compound	symmetry	expt.	functional	result
SrGeN	R-3m	-	r2SCAN+rVV10	density ρ 4.67 g/cc; formation energy ΔE_cp relative to the most competing phases 132 meV/atom; cohesive energy E_c 4.26 eV per atom; density of states at the Fermi energy 0.09 per eV per atom
Ni2Ir	Cmcm	-	r2SCAN	density ρ 14.39 g/cc; formation energy ΔE_cp relative to the most competing phases 46 meV/atom; cohesive energy E_c 5.42 eV per atom; density of states at the Fermi energy 1.27 per eV per atom
ordered Bi2Te2.5Se0.5	C2/m	-	r2SCAN+rVV10	density ρ 7.37 g/cc; formation energy ΔE_cp relative to the most competing phases 99 meV/atom; cohesive energy E_c 2.75 eV per atom; density of states at the Fermi energy 0.04 per eV per atom
Cu7Ga	Fm-3m	-	r2SCAN	density ρ 9.06 g/cc; formation energy ΔE_cp relative to the most competing phases 3 meV/atom; cohesive energy E_c 3.82 eV per atom; density of states at the Fermi energy 0.25 per eV per atom
Zr3GeO8	I-42m	-	r2SCAN	density ρ 5.97 g/cc; formation energy ΔE_cp relative to the most competing phases 2 meV/atom; cohesive energy E_c 6.91 eV per atom
GdIr2Ga2	P4/nmm	-	r2SCAN	density ρ 12.50 g/cc; formation energy ΔE_cp relative to the most competing phases 1 meV/atom; cohesive energy E_c 5.56 eV per atom; density of states at the Fermi energy 0.42 per eV per atom
NdAgO2	R-3m	-	r2SCAN	density ρ 6.37 g/cc; formation energy ΔE_cp relative to the most competing phases 22 meV/atom
Sr2Zr7O16	R-3	-	r2SCAN	density ρ 5.57 g/cc; formation energy ΔE_cp relative to the most competing phases -5 meV/atom; cohesive energy E_c 7.24 eV per atom
Ba5Bi3	P6_3/mcm	density = 6.31 g/cm³ (Mn5Si3 type, X-ray diffraction)	r2SCAN+rVV10	density ρ 6.17 g/cc; formation energy ΔE_cp relative to the most competing phases -42 meV/atom; cohesive energy E_c 3.49 eV per atom
NiAsSe	P2_13	NiAsSe (jolliffeite, Pa-3): density = 7.1 g/cm³ (calculated from X-ray cell)	r2SCAN	density ρ 7.09 g/cc; formation energy ΔE_cp relative to the most competing phases -12 meV/atom; cohesive energy E_c 3.66 eV per atom; density of states at the Fermi energy 0.52 per eV per atom
Sc3IrAl3Si2	P-62m	-	r2SCAN	density ρ 5.02 g/cc; formation energy ΔE_cp relative to the most competing phases -48 meV/atom; cohesive energy E_c 5.30 eV per atom; density of states at the Fermi energy 0.28 per eV per atom
Y2O2(O2)	C2/m	-	r2SCAN+rVV10	density ρ 5.24 g/cc; formation energy ΔE_cp relative to the most competing phases -15 meV/atom; cohesive energy E_c 6.62 eV per atom
Nb2MoOs	Fm-3m	-	r2SCAN	density ρ 12.03 g/cc; formation energy ΔE_cp relative to the most competing phases -82 meV/atom; cohesive energy E_c 6.97 eV per atom; density of states at the Fermi energy 0.33 per eV per atom
Ca2Rh3Au	R-3m	-	r2SCAN	density ρ 8.83 g/cc; formation energy ΔE_cp relative to the most competing phases 1 meV/atom; cohesive energy E_c 4.51 eV per atom; density of states at the Fermi energy 0.59 per eV per atom
BaDyCuTe3	Cmcm	-	r2SCAN+rVV10	density ρ 6.72 g/cc; formation energy ΔE_cp relative to the most competing phases -37 meV/atom
CuIn5S8	F-43m	Cu0.5In2.5S4 (alloy, spinel, Fd-3m): density = 4.85 g/cm³ (X-ray density)	r2SCAN	density ρ 4.81 g/cc; formation energy ΔE_cp relative to the most competing phases -7 meV/atom; cohesive energy E_c 3.55 eV per atom